Simulation summary

r²SCAN run on diamond cubic silicon, selenium substitutional finished: N_unpaired (q = +2) = 0.0, N_unpaired (q = +1) = 1, N_unpaired (q = 0) = 0.0, local magnetic moment on the Se atom in charge state +1, within its PAW sphere = 0.05 μB
r²SCAN run on alpha-gallium(III) oxide (space group No. 167), palladium atom occupying a gallium lattice site (remark: the spin is unsure) finished: N_unpaired (q = +1) = 0.0, N_unpaired (q = 0) = 1, N_unpaired (q = -1) = 2, local magnetic moment on the Pd atom in charge state 0, within its PAW sphere = 0.61 μB, local magnetic moment on the Pd atom in charge state -1, within its PAW sphere = 1.35 μB
r²SCAN run on bixbyite scandia, silicon in an interstitial position (remark: the spin is unsure; a lower state may be missing) finished: N_unpaired (q = +4) = 0.0, N_unpaired (q = +2) = 0.0, N_unpaired (q = 0) = 0.0, N_unpaired (q = -1) = 1, N_unpaired (q = -2) = 0.0, local magnetic moment on the Si atom in charge state -1, within its PAW sphere = 0.04 μB
r²SCAN run on monoclinic tungsten(VI) oxide (space group No. 14), carbon atom occupying a tungsten lattice site (remark: the spin is unsure) finished: N_unpaired (q = +2) = 2, N_unpaired (q = -2) = 0.0, local magnetic moment on the C atom in charge state +2, within its PAW sphere = 0.00 μB
r²SCAN run on α-aluminum oxide (space group No. 167), palladium in an interstitial position (remark: the spin is unsure; a lower state may be missing; the guest may have taken a host atom's site) finished: N_unpaired (q = +4) = 0.0, N_unpaired (q = +3) = 1, local magnetic moment on the Pd atom in charge state +3, within its PAW sphere = 0.61 μB
r2SCAN+rVV10 run on cubic zinc telluride, antimony atom occupying a tellurium lattice site finished: N_unpaired (q = 0) = 1, N_unpaired (q = -1) = 0.0
r²SCAN run on wurtzite GaN (space group P63mc), Pt on Ga's site (remark: the spin is unsure) finished: N_unpaired (q = +3) = 0.0, N_unpaired (q = +2) = 1, N_unpaired (q = +1) = 2, N_unpaired (q = 0) = 3, N_unpaired (q = -1) = 2, N_unpaired (q = -2) = 1
r²SCAN run on HfZrO4 (space group P21), Cr on Zr's site, an ordered alloy finished: N_unpaired (q = +2) = 0.0, N_unpaired (q = +1) = 1, N_unpaired (q = 0) = 2, N_unpaired (q = -1) = 3, N_unpaired (q = -2) = 4, N_unpaired (q = -4) = 4
r²SCAN run on wurtzite AlN (space group P63mc), Ir on Al's site (remark: the spin is unsure) finished: N_unpaired (q = -4) = 0.0, local magnetic moment on the Ir atom in charge state +1, within its PAW sphere = 0.56 μB, local magnetic moment on the Ir atom in charge state 0, within its PAW sphere = 1.16 μB, local magnetic moment on the Ir atom in charge state -1, within its PAW sphere = 1.79 μB, local magnetic moment on the Ir atom in charge state -2, within its PAW sphere = 1.21 μB, local magnetic moment on the Ir atom in charge state -3, within its PAW sphere = 0.58 μB
r²SCAN run on 3C-silicon carbide, potassium atom occupying a silicon lattice site (remark: the spin is unsure) finished: N_unpaired (q = 0) = 3, N_unpaired (q = -1) = 2, local magnetic moment on the K atom in charge state 0, within its PAW sphere = 0.24 μB, local magnetic moment on the K atom in charge state -1, within its PAW sphere = 0.19 μB
r2SCAN+rVV10 run on 2H-molybdenum disulphide, yttrium atom occupying a molybdenum lattice site (remark: the spin is unsure) finished: N_unpaired (q = 0) = 1, N_unpaired (q = -2) = 1, N_unpaired (q = -3) = 0.0, local magnetic moment on the Y atom in charge state 0, within its PAW sphere = 0.06 μB, local magnetic moment on the Y atom in charge state -2, within its PAW sphere = 0.06 μB
r²SCAN run on rhombohedral yttrium oxyfluoride, tungsten in an interstitial position (remark: the spin is unsure; a lower state may be missing) finished: N_unpaired (q = 0) = 0.0
r²SCAN run on rutile titanium dioxide, palladium atom occupying a titanium lattice site (remark: the spin is unsure; a lower state may be missing) finished: N_unpaired (q = -3) = 1, N_unpaired (q = -4) = 0.0, local magnetic moment on the Pd atom in charge state -3, within its PAW sphere = 0.83 μB
r²SCAN run on YAl3N4 (space group Cm), As on Al's site, an ordered alloy, on the 2a site with 4 N neighbours at a mean 1.96 Å finished: N_unpaired (q = +2) = 0.0, N_unpaired (q = 0) = 0.0, N_unpaired (q = -2) = 0.0, N_unpaired (q = -3) = 1, local magnetic moment on the As atom in charge state -3, within its PAW sphere = 0.27 μB
r2SCAN+rVV10 run on h-BN (space group P63/mmc), interstitial O (remark: the spin is unsure; a lower state may be missing) finished: N_unpaired (q = 0) = 0.0, N_unpaired (q = -1) = 1, N_unpaired (q = -2) = 0.0, local magnetic moment on the O atom in charge state -1, within its PAW sphere = 0.48 μB
r²SCAN run on cubic boron arsenide (space group No. 216), lanthanum atom occupying a boron lattice site finished: N_unpaired (q = +1) = 1, N_unpaired (q = 0) = 0.0, local magnetic moment on the La atom in charge state +1, within its PAW sphere = 0.05 μB
r²SCAN run on ferroelectric orthorhombic zirconium dioxide, sodium in an interstitial position (remark: a lower state may be missing) finished: N_unpaired (q = +1) = 0.0, N_unpaired (q = 0) = 1
r²SCAN run on B-tantala, manganese atom occupying a tantalum lattice site finished: N_unpaired (q = +2) = 0.0, N_unpaired (q = +1) = 3, N_unpaired (q = 0) = 2, N_unpaired (q = -1) = 3, N_unpaired (q = -2) = 4, N_unpaired (q = -3) = 5
r²SCAN run on rhombohedral lithium niobate (space group No. 161), ruthenium in an interstitial position (remark: the spin is unsure; a lower state may be missing; the guest may have taken a host atom's site) finished: N_unpaired (q = +5) = 3, N_unpaired (q = +4) = 2, N_unpaired (q = +3) = 1, N_unpaired (q = +2) = 0.0, local magnetic moment on the Ru atom in charge state +5, within its PAW sphere = 2.08 μB, local magnetic moment on the Ru atom in charge state +4, within its PAW sphere = 1.54 μB
r²SCAN run on ferroelectric LiTaO3 (space group R3c), As on Ta's site (remark: the spin is unsure) finished: N_unpaired (q = +1) = 1, N_unpaired (q = 0) = 0.0, N_unpaired (q = -2) = 0.0
r²SCAN run on zeta-niobium(V) oxide, magnesium in an interstitial position (remark: a lower state may be missing) finished: N_unpaired (q = +2) = 0.0, N_unpaired (q = +1) = 1
r2SCAN+rVV10 run on α-arsenic selenide, sodium atom occupying an arsenic lattice site, 4e site, 3-fold Se coordination, ⟨d⟩ = 2.42 Å finished: N_unpaired (q = +2) = 0.0, N_unpaired (q = +1) = 1, N_unpaired (q = 0) = 0.0, N_unpaired (q = -2) = 0.0, local magnetic moment on the Na atom in charge state +1, within its PAW sphere = 0.00 μB
r²SCAN run on orthorhombic disilicon dinitride oxide (space group No. 36), cobalt in an interstitial position (remark: a lower state may be missing) finished: N_unpaired (q = +2) = 3, N_unpaired (q = +1) = 2, N_unpaired (q = 0) = 1, N_unpaired (q = -2) = 1, N_unpaired (q = -3) = 0.0, local magnetic moment on the Co atom in charge state +2, within its PAW sphere = 2.65 μB
r2SCAN+rVV10 run on 2H-WSe2 (space group P63/mmc), Sn on Se's site (remark: the spin is unsure) finished: N_unpaired (q = +1) = 1, N_unpaired (q = -1) = 1, N_unpaired (q = -2) = 0.0, local magnetic moment on the Sn atom in charge state +1, within its PAW sphere = 0.10 μB, local magnetic moment on the Sn atom in charge state -1, within its PAW sphere = 0.13 μB